DFT results

- La6Al2NO (Fm-3m), Fe substituting for Al, 1 in 8: r2SCAN+rVV10 (remark: doubtful: the run may have ended in a false, metastable or unconverged electronic or spin state) density of states within about 0.4 eV of the Fermi energy 0.639 states/eV per atom, spin polarization ratio near the Fermi energy -8.36 %, net μ_spin per cell 1.891 Bohr magnetons, largest on-site spin moment 3.352 Bohr magnetons
- LaPtPdGa2 (Cmme), Au_{Pt} defect, site fraction 1/6: DFT (PBEsol) density of states within about 0.4 eV of the Fermi energy 0.619 states/eV per atom
- orthorhombic PdSi, Li_{Pd} defect, site fraction 1/16: r2SCAN meta-GGA density of states within about 0.4 eV of the Fermi energy 0.268 states/eV per atom
- WCrMn4 (F-43m), Fe_{W} defect, site fraction 1/4: DFT (PBEsol) density of states within about 0.4 eV of the Fermi energy 1.240 states/eV per atom, spin polarization ratio near the Fermi energy 2.34 %, net μ_spin per cell 0.197 Bohr magnetons, largest on-site spin moment 0.947 Bohr magnetons
- Fe2Si (P-3m1), Al_{Fe} defect (next to 3 Fe and 5 Si), site fraction 1/24: HISS density of states within about 0.4 eV of the Fermi energy 0.229 states/eV per atom, spin polarization ratio near the Fermi energy -27.06 %, net μ_spin per cell 53.48 Bohr magnetons, largest on-site spin moment 3.057 Bohr magnetons
- Hf3Ta4NbC8 (P2/m): HISS density of states within about 0.4 eV of the Fermi energy 0.213 states/eV per atom
- Ca2IrCuN (P4/mmm), Cu_{i}⁰ defect, 30 atoms/cell: r2SCAN meta-GGA density of states within about 0.4 eV of the Fermi energy 0.345 states/eV per atom
- HfZrN2 (Pmmn), V_{Hf}⁰ defect, 32 atoms/cell: HSE06 hybrid DFT density of states within about 0.4 eV of the Fermi energy 0.221 states/eV per atom
- In4SSe2Te3 (Cm): HSE06+D3(BJ) density of states within about 0.4 eV of the Fermi energy 0.061 states/eV per atom
- MgSc2CSn (P2/m): DFT-LDA density of states within about 0.4 eV of the Fermi energy 0.218 states/eV per atom
- NiAuSn6 (C2/m), Pb_{Sn} defect (site 3 of 4), site fraction 1/24: OFR2 (remark: doubtful) density of states within about 0.4 eV of the Fermi energy 0.483 states/eV per atom
- Ba2IrAgN (P4/mmm), B_{N} defect, site fraction 1/6: r2SCAN+D3(BJ)-ATM+SOC density of states within about 0.4 eV of the Fermi energy 0.390 states/eV per atom
- Sc3RuAl2 (P4/mmm), Ni_{Ru} defect, site fraction 1/4: r2SCAN meta-GGA density of states within about 0.4 eV of the Fermi energy 0.417 states/eV per atom
- hexagonal TiB2, P_{B} defect, site fraction 1/16: DFT-LDA density of states within about 0.4 eV of the Fermi energy 0.237 states/eV per atom
- CaRh3Sn2 (P6mm), Sn_{Rh}⁰ defect, 36 atoms/cell: HISS density of states within about 0.4 eV of the Fermi energy 0.275 states/eV per atom
- Ba2Pt3ZnSi4 (C222), Sr_{Ba} defect, site fraction 1/6: DFT (PBEsol) density of states within about 0.4 eV of the Fermi energy 0.451 states/eV per atom